[G0W0@ωB97X-D3(BJ)//ωB97X-D3(BJ)] gaseous HfCl2(NH2), name: amidodichlorohafnium (remark: not checked against measurements): binding energy of the occupied level numbered 7 from the HOMO, degenerate sets counted once = 14.2 eV, binding energy of the occupied level numbered 8 from the HOMO, degenerate sets counted once = 16.9 eV, binding energy of the occupied level numbered 9 from the HOMO, degenerate sets counted once = 24.5 eV, binding energy of the occupied level numbered 10 from the HOMO, degenerate sets counted once = 26.5 eV
[r2SCAN meta-GGA] β-Si3N4(0001) with 6.0 NH2 and 6.0 NH per nm², after 6.0 exchanges per nm² of NH2 for Cl, one impact of a neutral 25 eV Ar atom, incident along the normal, on a line that passes 0.08 Å from H 0.7 Å above the top and 0.49 Å from N 0.1 Å below the top, slab at 0 K (remark: not checked against measurements; one trajectory, not a mean): ΔE from the pre-impact slab and free projectile to the relaxed slab and everything that left it, at rest = 2.04 eV
[PBEsol ΔSCF on r2SCAN+rVV10 geometries] bare (111) face of Cu2O, surface Cu atom (bonded to O, and to S of the adsorbate; 0.6 Å below the adsorbate-free surface's top heavy atom) beside intact adsorbed EtSH, surface concentration Γ = 0.81 nm⁻² (remark: its lab check passed, but had no case like this; another termination may be more stable; the surface is metastable, as it has a lower form; less sure for a transition metal in a compound): Cu 2p3/2 binding energy shift relative to the substrate peak = 0.79 eV
[HSE06 hybrid DFT] wurtzite ZnO in P63mc, Cu_Zn-S_O pair, charge +2, spin 1/2, about C1 symmetry, nucleus: O with 1 S at 1.65 Å and 2 Zn at 2.06 to 2.07 Å, 2.7 Å from the atom with the most spin: a_iso(¹⁷O) = 0.74 MHz, A_dip(¹⁷O) (A∥ = A_iso + 2A_dip) = -4.01 MHz, oxygen-17 quadrupole coupling constant (QCC) = -12.1 MHz, electric field gradient asymmetry parameter = 0.23, spin density integrated over the atom's Voronoi cell = 0.015 electrons, local p-channel spin population (PAW-sphere projection) = 0.010 electrons
[r2SCAN+rVV10] CoSi2(111) (bare, Si-Co-Si termination), surface Si atom (bonded to 3 Co and 3 Si, and to Cl and Mo of the adsorbate; 0.2 Å below the adsorbate-free surface's top heavy atom) beside intact adsorbed MoCl5, surface concentration Γ = 0.91 nm⁻² (remark: at best metastable, as a reacted form is lower): shortest Si–Co bond = 2.16 angstrom, max. Si-Co bond distance = 2.24 angstrom, smallest bonded Si–Si distance = 2.49 angstrom, d_max(Si–Si) = 2.54 angstrom, silicon–chlorine bond distance to the adsorbate = 2.41 angstrom, silicon–molybdenum bond distance to the adsorbate = 2.62 angstrom
[DD-RSH-CAM] 1T-HfS2 in P-3m1, Au_i defect (remark: a lower state may be missing; a charge may not be stable; this method missed its lab check on levels): zero-phonon line for electron capture in charge state +2 = 1.58 eV, reorganization energy for electron capture by the q = +2 defect = 0.40 eV, mean phonon energy E_ph for capture of an electron by the +2 charge state = 31 meV, classical ΔE_b for nonradiative electron capture at charge +2 = 0.86 eV, vertical emission energy for radiative electron capture by the +2 state = 1.18 eV, PL FWHM (300 K, electron capture, initial charge +2) = 0.36 eV
[r2SCAN-D4//ωB97X-D3(BJ)] gas-phase addition reaction of CrO2Cl2 with HI giving CrO(OH)Cl2I (remark: not checked against measurements; hybrids probably favor this open-shell state too much): Δ_rH(298 K) = -2.5 kJ mol⁻¹
[r2SCAN on HSE06 geometries] α-Al2O3, C_O-Y_Al pair, charge -1, spin 1/2, about C1 symmetry, nucleus: Al with 5 O at 1.88 to 2.07 Å and 1 C at 1.89 Å, 1.89 Å from the atom with the most spin (remark: the isotropic part lacks core polarization): isotropic hyperfine parameter a for ²⁷Al = -46.7 MHz, ²⁷Al anisotropic hyperfine constant b (A∥ = a + 2b) = 1.20 MHz
[harmonic transition-state theory on r2SCAN+rVV10//rev-vdW-DF2] reaction Ni(iPr-amd)* → Ni(CH3CH(CH2)NC(CH3)NCH(CH3)CH3)* + H* on Ni/Si-terminated NiSi(010) (axes b < a < c), iPr-amd: N,N'-diisopropylacetamidinate (remark: the same calculation in rev-vdW-DF2 missed its lab check on barriers; the barrier may be too low, as DFT didn't follow the whole path): log₁₀ of the forward rate constant k_f (s⁻¹) at 200 °C = 0.1, log₁₀ of the forward rate constant k_f (s⁻¹) at 300 °C = 2.1, log₁₀ of the forward rate constant k_f (s⁻¹) at 400 °C = 3.6, log10 k_b (s⁻¹ per site, unit coverages) at 300 °C = -5.0
[r2SCAN+rVV10] (111) facet of CaF2, reaction Ca* + 2 F* + 2 pyridine(g) → Ca vacancy + CaF2(py)2(g) (py = pyridine) at a top Ca atom (originally bonded to 7 F), 1.52 nm² slab cell (remark: not checked against measurements): overall energy of reaction per atom etched = 4.50 eV
[HSE06 on r2SCAN geometries] In-Ga-O in the amorphous phase (In:Ga at. ratio 2:1), O atom (bonded to 1 In and 2 Ga at 1.83 to 2.17 Å), defect-free quenched configuration #8 (remark: such values missed their lab check; a learned potential made the glass): nuclear quadrupole coupling constant C_Q of ¹⁷O = 6.45 MHz
[rev-vdW-DF2] bare Au(111) substrate, ordered monolayer of the phosphonic acid C12H24F3O3P (R-PO(OH)2 → RPO3H* + ½ H2, R = 12,12,12-trifluorododecyl), coverage 3.92 molecules nm⁻², 2 per surface cell (remark: this kind of calculation missed its lab check; such changes were mostly too negative; without the herringbone reconstruction): work function shift ΔΦ on coating = 0.49 eV
[r2SCAN+rVV10//rev-vdW-DF2] the reaction CH2CCH* → CH2C* + CH* on Pt(111) (remark: the same calculation in rev-vdW-DF2 missed its lab check; the barrier may be far too high, as the top wasn't joined to the reactant; no saddle, as the path falls straight to the products): barrier along the proposed path, relative to the adsorbed reactant = 1.01 eV
[HSE06+rVV10 on r2SCAN+rVV10 geometries] Pt adatom on free-standing 1H-phase MoS2 monolayer under 4% biaxial tension with a top-face and a bottom-face S vacancy placed as close as possible (remark: not checked against measurements; may not be converged; leaving the opening costs more): ΔE‡ for passage through the sheet, relative to the landing site = 0.02 eV
[PBEsol ΔSCF on r2SCAN+rVV10 geometries] adsorbate-free Rh(111), Br atom (bonded to Ti, and to 2 Rh of the surface; one of 2 alike) of intact adsorbed TiBr4, surface concentration Γ = 1.01 nm⁻² (remark: its lab check passed, but had no case like this; partly dissociated, with a bond stretched by over 18%): Br 3d5/2 core-level binding energy (CLBE, Fermi-level reference, aligned to one measured peak) = 69.11 eV
[r2SCAN ΔSCF on r2SCAN+rVV10 geometries] fluorinated (001) surface of monoclinic HfO2 with a bridging F coverage of 7.6 nm⁻², surface Hf atom (bonded to 4 O and 2 F, and to F of the adsorbate; 1.0 Å below the adsorbate-free surface's top heavy atom) beside reacted MoF6 (split into F5Mo (on Hf and O) and F (on Hf)), surface concentration Γ = 0.95 nm⁻² (remark: its lab check passed, but had no case like this; one of several forms of this termination; the surface is metastable, as it has a lower form; its calibration, in a metal, may not carry over; other products may be lower; less sure for a transition metal in a compound): Hf 4f7/2 core-level binding energy (CLBE, from the surface's pre-adsorption vacuum level, aligned to one measured peak) = 22.72 eV
[rev-vdW-DF2] elementary step PtF6* → PtF5* + F* on the Cl-precovered (5.7 per nm²) Si-terminated PtSi(011) surface, axes b < a < c, slab cell with a surface area of 1.58 nm² (remark: this method missed its lab check on clean surfaces' barriers; the surface itself rearranges; the layer rearranges into a higher form than its reference, and a lower one may exist; any barrier to entering the layer is left out; no saddle, as the path falls straight to the products; further bonds break past the saddle): energy of the highest point on the proposed path relative to the gas-phase reactant = -4.21 eV
[HSE06-D3(BJ)//r2SCAN+rVV10 with a ωB97M-V cluster correction] α-cristobalite SiO2(101) with 4.9 single silanols per nm², reaction O-H* + O-SiH3* → (O)2SiH2* + H2 (later ligand exchange; following O-H* + SiH3(NiPr2) → O-SiH3* + HNiPr2; the grafted Si is bonded to one O of the surface), 1.63 nm² cell (remark: r2SCAN+rVV10 missed its lab check on barriers): energy barrier = 1.84 eV, backward activation energy from the adsorbed product complex = 2.51 eV
[HSE06 on r2SCAN geometries] InAlP2:Sn (P-4m2, 12.5% of Al sites, [Sn] = 1.4×10²¹ cm⁻³), ordered alloy, neutral dopants in a periodic supercell, undoped r2SCAN lattice parameters, without SOC (remark: not checked against measurements; other states lie between the host-like edges; its carriers are neither clearly free nor bound): calculated dopant-induced band-gap change ΔE_g between host-derived band edges = -0.023 eV, calculated gap between occupied and unoccupied bands of the doped supercell at the sampled k-points = 0.123 eV
[r2SCAN meta-GGA] Ga-Zn-O in the amorphous phase (Ga:Zn at. ratio 1:2), Zn atom (bonded to 4 O; 3.78 Å from the defect) at an O vacancy (charge 0; the missing O was bonded to 2 Ga and 2 Zn; nearest metals Ga at 1.5 Å, Zn at 1.5 Å, Ga at 1.9 Å, Zn at 2.9 Å and Ga at 3.5 Å) (remark: such values missed their lab check; a learned potential made the glass): ⁶⁷Zn C_Q = 32.2 MHz, quadrupolar asymmetry parameter η_Q = 0.24
[r2SCAN ΔSCF on r2SCAN+rVV10 geometries] bare AlN(10-10), C atom (bonded to 3 F and C; one of 2 alike) of intact adsorbed hexafluoroacetylacetone (enol), coverage 1.08 per nm² (remark: not checked against measurements; at best metastable, as a reacted form is lower; less sure, as electrons probably drifted into a level that the hole pulls down): core-level C 1s binding-energy shift relative to C bonded to 3 F and C in gaseous Hhfac, a mean over 2 such atoms = -1.53 eV, final-state (screening) part of the C 1s shift (relative to C bonded to 3 F and C in gaseous Hhfac, a mean over 2 such atoms) = -1.72 eV
[B3LYP-D4/C-PCM with 12 explicit outer waters] aqueous [Co(C4H5NO4)(H2O)3], octahedral, quartet, ligand bound by 1 amine N and 2 carboxyl O; ligand, in any protonation state: L-aspartate: d_av(Co–O_carboxyl) = 2.109 angstrom, mean coordination bond length ⟨Co–N(amine)⟩ = 2.138 angstrom, ⟨r(Co–OH2)⟩ = 2.144 angstrom, number of hydrogen bonds accepted from the solute by outer-shell water molecules = 7, total number of HBs accepted from the outer solvating waters = 6
[r2SCAN ΔSCF on HSE06 geometries] orthorhombic Hf0.5Zr0.5O2(100) slab supported on non-crystalline SiO2, Hf atom (bonded to 6 O at 1.94 to 2.54 Å and 1 H at 2.10 Å; bonded to the added H; 1.3 Å into the orthorhombic Hf0.5Zr0.5O2 from the interface) at an O vacancy with added H (charge -1; 0.3 Å into the amorphous SiO2 from the interface) in a stack (remark: atoms' shifts narrowly missed their lab check; one small model of the interface; the alloy is an ordered stand-in; atoms move off their sites; the frozen core made Hf's shifts 21% too large in test molecules): ΔBE Hf 4f vs. the mean reference line in pristine orthorhombic Hf0.5Zr0.5O2 = -0.75 eV
[r2SCAN-D4/SMD//B3LYP-D4] the aqueous oxidation of the Si-Si bond of SiH(OSiH3)(SiH3)-SiH3 (a cluster model of silicon's native oxide) by H2O2 with HCl, 3 further explicit waters, etchant at 1 mol/L, its parts already together, an alternative to the lowest path found, multistep oxidation (remark: this method missed its lab check): Gibbs free energy barrier at 25 °C (largest rise from the reactants or any preceding minimum) = 85.0 kJ mol⁻¹